r2SCAN+rVV10 gives the etch step (*Ge)(*GeF)2GeF + F(g) → (*GeF)2GeF2 + *Ge• (F• breaking the Ge-Ge back bond) on Ge(110) capped by a monolayer of F, one on each topmost Ge (periodic surface cell, 1.36 nm² in area) a length of the new Ge-F bond in the product of 1.71 Å.